Computed values

r2SCAN+rVV10 gives BuPO3H2 adsorbed on bare W(110) (coverage 0.67 per nm², intact) (remark: at best metastable, as a reacted form is lower in r2SCAN+rVV10) a surface deformation energy of 0.13 eV, a deformation energy of the adsorbate of 0.43 eV, a ΔE_int of the deformed adsorbate and slab of -2.55 eV and a change in nonlocal dispersion energy on adsorption of -0.65 eV.
r2SCAN ΔSCF on r2SCAN+rVV10 geometries predicts that a C atom (in C2F3O; bonded to O and C, and to Si and Ni of the surface) of reacted CF3COOH (split into OH (on Si) and C2F3O (on Ni and Si)) on bare, unpassivated NiSi(010) (space group No. 62, Pnma setting, b shortest) (coverage 0.89 per nm²) (remark: its lab check passed, but had no case like this; the thin slab distorts; the surface is metastable, as it has a lower form; other products may be lower) has a C 1s core-level binding energy relative to EF (calibrated against one experimental peak) of 284.41 eV.
harmonic transition-state theory on rev-vdW-DF2 gives SiI(ads) + H(ads) → HI(ads) + Si(ads) on Si-terminated NbSi2(10-12) (remark: this method missed its lab check on barriers; the saddle is mainly another motion than the bond's breaking) a log10 kb (s⁻¹ per site, unit coverages) at 300 °C of 9.3.
RPBE//rev-vdW-DF2 gives SiHF3* → SiF3* + H* on Mo(321) (remark: the path may rise further; it probably has a faster way to split; only an estimate, as no saddle converged) a TS energy vs. gas-phase reactant of 0.54 eV.
r2SCAN+rVV10 predicts that the reaction PH3(g) + CH3* → PH2* + CH4(g) (exchange with a surface group; the molecule's H atom bonds to the surface group's C atom, and the rest of the molecule stays on the surface) at a surface Ga atom on otherwise clean GaAs(110) (a neighbouring As bears H, 1.35 nm² cell) has a Bader charge of reacting Ga (TS) of 0.89 e, a Bader charge of reacting C (TS) of -0.46 e, a Bader charge of reacting P (TS) of 0.81 e and a Bader charge of reacting H (TS) of 0.21 e.
rev-vdW-DF2 predicts that the band of the antisymmetric N-C stretch of CH3 bonded to N (mixed with the rock of CH3 bonded to N; the higher in wavenumber of 2 such; one mode per cell) at the reacting site after the step O-H* + HfCp(NMe2)3 → O-Hf(C5H5)(NMe2)2* + HNMe2 on hydroxylated α-cristobalite SiO2(101) (single silanols, 4.9 OH/nm²) (1.6 nm² cell) (remark: not checked against measurements; the product may have lower forms) has an IR intensity per cell with the field normal to the surface of 11 km/mol.
LC-ωPBE-D3(BJ)/SMD//B3LYP-D4 predicts that the cleavage of the Si–Br bond by water, assisted by HF, in the Si(SiH3)3–Br cluster model of halogen-etched silicon in aqueous solution (3 further explicit waters, etchant at 1 mol/L, associative path) (remark: this method missed its lab check; no saddle was found, so a constrained structure stands in for it) has a Gibbs energy of activation Δ‡G for TS1 measured from the isolated reactants (formation of the Si-O bond, 25 °C) of 39.8 kJ mol⁻¹.
transition-state theory on r2SCAN+rVV10 gives the reaction [C6H6N]* + HfCl4 → Cl* + [C6H6N]HfCl3 at a full inhibitor layer of aniline (bound by aniline → C6H6N* + H*; 4.5 per nm²), less one molecule per cell, on bare C54-TiSi2(001) (1.57 nm² cell, gas at 10 Pa) (remark: not checked against measurements; from a constrained structure, not a true saddle; the products lie above the transition state; the slab has a lower form; with estimated vibrations) a log10(r_net / s⁻¹) per site at 150 °C, competing reactions neglected of -0.5, a log10(r_net / s⁻¹) per site at 250 °C, competing reactions neglected of 0.2 and a log10(r_net / s⁻¹) per site at 350 °C, competing reactions neglected of 0.2.